According to DFT (r2SCAN), an interstitial O2 molecule in amorphous Ga-Zn oxide (Ga:Zn = 1:2) (at a site beside a void where it rests at charge 0 as a triplet O2 molecule, with O bonded to no metal, and O bonded to no metal) (remark: a learned potential made the glass; not checked against measurements, and a related check on crystals missed; one site in one model; includes a lasting rearrangement of the glass) has an effective Hubbard correlation energy U of the defect of 0.14 eV.
At the r2SCAN with semicore states level, an O atom (bonded to 2 In and 1 Ga at 1.85 to 2.23 Å) in a-InGaO (In:Ga = 1:1) (pristine, quenched model 3) (remark: such values missed their lab check; a learned potential made the glass) shows a NQCC C_Q for ¹⁷O of -4.38 MHz.
At the optB88-vdW//r2SCAN+rVV10 level, (cyclopentadienyl)tris(dimethylamido)hafnium adsorbed on a full inhibitor layer of methanesulfonic acid (bound by MeSO3H → CH3SO3* + ½ H2; 5.7 per nm²) on clean Ru(0001) surface (1.57 nm² supercell) (remark: not checked against measurements) shows a molecular E_ads, negative for exothermic adsorption of -0.92 eV.
According to rev-vdW-DF2//PBE0-D3(BJ), the gas-phase reaction WO2I2 → WO2I + I (remark: not checked against measurements) has a molar reaction enthalpy at 298 K of 320.5 kJ mol⁻¹.